[PET-MAD-S 1.6 (machine-learned potential)] lanthanum palladium oxide La2Pd2O7 (Fd-3m, cubic): shear modulus (Hill average) = 75.80 GPa, Young's modulus (Hill average) = 199.0 GPa, elastic constant C11 = 253.3 GPa, elastic constant C12 = 138.6 GPa, elastic constant C44 = 91.37 GPa, Poisson's ratio (Hill average) = 0.312
[rigid-ion Morse (force field)] BaSrO2 (P-6m2), +2% uniaxial strain along [11-20]: energy relative to the unstrained cell = 1.482 meV/atom, uniaxial stress, positive in tension = 1.244 GPa
[DFT-PBEsol] MgCuZn2Se4 (I-42m): formation energy = -0.60 eV per atom
[WC] Ta5Mn4Fe (P4/mmm): magnetic moment = 0.06 μB per atom
[revTPSS] BaSrZr2O6 (P4/mmm) (remark: doubtful: it includes the strain energy of another functional's geometry): energy relative to the Amm2 order = 1.190 meV/atom
[DFT-r2SCAN] ZrRuOsAl intermetallic (F-43m, cubic): volume = 15.5 Å³ per atom
[PBEsol0] RbCaSbBr6 (P-31c, trigonal) (remark: doubtful: it includes the strain energy of another functional's geometry): energy relative to the P312 order = -0.264 meV/atom
[DFT-HSE06] cobalt platinum germanide Co6PtGe4 (P3m1, trigonal), (0001) biaxial strain, ε = -1.5% (remark: doubtful: this method may have relaxed the cell to another structure than the given one): volume = 13.2 Å³ per atom
[MS1] BiSbSe3 (Cm) (remark: doubtful: it includes the strain energy of another functional's geometry): energy relative to the P21/m order = -1.612 meV/atom
[DFT-HSE06] Co4As4Te3Se (R3): volume = 17.1 Å³ per atom
[HSE03] Cr2NiZn intermetallic (P4/mmm, tetragonal): magnetic moment = 0.00 μB per atom
[GFN1-xTB (tight binding)] HfTi3C2N2 (Pmmm), +1% biaxial strain in the (001) plane: volume = 10.1 Å³ per atom